Calculated properties

BaBO2(OH) [P21/c] was studied in r²SCAN with spin–orbit coupling, where its hole-band spin splitting equals 0.00 meV, its linear-in-k valence-band spin-splitting parameter equals 0.00 eV Å, its conduction-electron spin splitting equals 0.00 meV and its conduction-band spin-splitting coefficient α equals 0.00 eV Å.
Within r²SCAN with spin–orbit coupling, InPTe4 [P-42c] is found to have a hole-band spin splitting of 110 meV, a linear-in-k valence-band spin-splitting parameter of 0.49 eV Å, a conduction-electron spin splitting of 0.00 meV and a conduction-band spin-splitting coefficient α of 0.09 eV Å.
Within r²SCAN with spin–orbit coupling, ordered CsBr0.2Cl0.8 [I4/m] is found to have a hole-band spin splitting of 0.00 meV, a linear-in-k valence-band spin-splitting parameter of 0.00 eV Å, a conduction-electron spin splitting of 0.00 meV and a conduction-band spin-splitting coefficient α of 0.00 eV Å.
Pt2RbS3 [P-3m1] was studied in r²SCAN with spin–orbit coupling, where its hole-band spin splitting equals 0.00 meV, its linear-in-k valence-band spin-splitting parameter equals 0.00 eV Å, its conduction-electron spin splitting equals 0.00 meV and its conduction-band spin-splitting coefficient α equals 0.00 eV Å.